Simulation summary

rev-vdW-DF2 predicts that alpha-GeSe has an enthalpy of formation of -0.25 eV/atom. As measured, it has a formation enthalpy of -50.3 kJ/mol (298.15 K, fluorine combustion calorimetry).
optB86b-vdW predicts that Fe2O3 (R-3c) has a total magnetic moment per atom of 0.40 μ_B/atom. When Fe2O3 (γ, spinel, Fd-3m) is measured, the saturation moment per atom is 0.46 μB.
PBE+D3(BJ) gives monoclinic Mo₄S₄SeTe₃ (#6) (-0.5% biaxial strain parallel to (001)) a calculated band gap Eg of 0.65 eV.
PET-OMAD-S (machine-learned potential) predicts that rhombohedral Ga₃InO₆ (#146) (-2% biaxial strain parallel to (0001)) has an E(ε) − E(0) of 10.62 meV atom⁻¹ and a mean biaxial stress (tension positive) of -8.271 GPa.
PBE gives orthorhombic Cd₄HgSe₂Te₃ (#44) a mean atomic volume of 33.9 Å3/atom.
r2SCAN gives NbMo3N4 (P-6m2) (+1% biaxial strain in the (10-10) plane) a mean atomic volume of 10.4 Å3/atom.
PBE predicts that half-Heusler AgMgSb has a D(E) averaged from about 0.2 eV below to about 0.2 eV above EF of 0.163 states/eV per atom and a Fermi-surface average of vF of 7.206 10⁵ m/s.
LDA gives hcp Cd (#194) a D(E) averaged from about 0.2 eV below to about 0.2 eV above EF of 0.197 states/eV per atom.
LDA predicts that monoclinic Hf₃Se₈Zr (#12) has a mean atomic volume of 23.6 Å3/atom.
PBE gives trigonal CrHfN₃V (#156) (at 4.5 GPa) (remark: doubtful: the cell's symmetry or starting geometry may have kept it from a lower structure) a calculated band gap Eg of 0.00 eV.
r2SCAN gives trigonal Ga₄SSe₂Te (#156) (P3m1 ordered phase, 0% dissimilar pairs) a calculated band gap Eg of 0.77 eV.
PBEsol gives La4HfZr2O12 (R-3) a hole effective mass mh* harmonically averaged over directions of 1.082 m_e.
PBEsol predicts that tetragonal CuPb₂Zr (#129) (+1.2% biaxial strain parallel to (001)) has a calculated band gap Eg of 0.00 eV.
LDA predicts that an isolated sheet of BiSbSe₃ (isotropic in-plane strain of -1%) (remark: without LO-TO splitting) has an ω_max(Γ) of 212 cm-1.
r²SCAN+rVV10 gives hexagonal Cr₂PSi (#187) a D(E) averaged from about 0.2 eV below to about 0.2 eV above EF of 0.516 states/eV per atom and a Fermi-surface average of vF of 2.754 10⁵ m/s.
PBEsol predicts that Ge3Hf3N8 (Pm) (remark: doubtful) has an enthalpy of formation of -0.75 eV/atom.
PBE predicts that HfTiZr2S8 (I-42m) (remark: doubtful) has an average high-frequency dielectric constant of 13.62 and an isotropically averaged refractive index n(λ → ∞) of 3.691.
rev-vdW-DF2 gives PtWSe4 (P2/m) (at 2 GPa) a mean atomic volume of 20.7 Å3/atom.
rev-vdW-DF2 predicts that trigonal S₃Se₅Sn₄ (#156) has a D(E) averaged from about 0.4 eV below to about 0.4 eV above EF of 0.433 states/eV per atom.
LDA predicts that B1 ClLi (at 6 GPa) has a hole effective mass mh* harmonically averaged over directions of 1.068 m_e.
PET-OMat-S (machine-learned potential) gives tetragonal Pb₄Se₅Sn (#139) a mean atomic volume of 29.6 Å3/atom.
SevenNet-l3i5 (machine-learned potential) gives rhombohedral Mg₅O₇Zn₂ (#166) (uniaxial strain ∥ [112̄0]: +1.5%) a mean atomic volume of 9.9 Å3/atom.
HSE06@PBE predicts that Ta2O5 (I4/mmm) (at 5 GPa) has a calculated band gap Eg of 3.56 eV. When Ta2O5 (phase not stated) at ambient pressure is measured, the band gap is 4.0 eV.
PBE predicts that HfMoO5 (Pmn21) (at 4 GPa) (remark: doubtful) has a hole effective mass mh* harmonically averaged over directions of 3.457 m_e.
SevenNet-l3i5 (machine-learned potential) predicts that orthorhombic NbSi₆Ta₂ (#21) (at 7.5 GPa) has a mean atomic volume of 14.2 Å3/atom.
MEAM (force field) gives cubic FePd (#221) (at 1.5 GPa) (remark: not the ground state) a mean atomic volume of 13.0 Å3/atom.
PET-OMat-S (machine-learned potential) predicts that monoclinic Al₂CuTi₃ (#10) has a lowest q = 0 optical phonon frequency ν_opt (minus sign if imaginary) of 98.49 cm-1.
PBE predicts that rhombohedral CdMnTe₂ (#160) (remark: not the ground state) has a length of lattice vector a of 4.601 Å, a c-axis lattice parameter of 22.30 Å, a mass per unit volume of 5.147 g cm⁻³ and a mean NN distance of 2.772 Å.
PBEsol gives tetragonal AlIrRuTi (#99) (remark: without LO-TO splitting) an ω_max(Γ) of 408 cm-1.
PET-OMat-S (machine-learned potential) gives monoclinic Ag₃Cu₂NiSn₂ (#6) a mean atomic volume of 16.7 Å3/atom.
PET-OMat-S (machine-learned potential) predicts that KGdMo2O6 (P4/mmm) has a B0 of 158 GPa.
LDA gives SrPd2Ge2 (I4/mmm) (on the lattice of SrNi2Ge2) a D(E) averaged from about 0.2 eV below to about 0.2 eV above EF of 0.591 states/eV per atom.